When BaO3Sc [#221] is calculated with DFT-r2SCAN, the total magnetic moment per atom is 0.20 μ_B/atom. When ErIO [#129] is calculated with r²SCAN+rVV10 (remark: 4f moments left out), the total magnetic moment per atom is 0.00 μ_B/atom. When CdCs2Se4Si [#15] is calculated with r²SCAN+rVV10, the total magnetic moment per atom is 0.00 μ_B/atom. When BiO6Ti2Tl [#160] is calculated with DFT-r2SCAN, the total magnetic moment per atom is 0.00 μ_B/atom.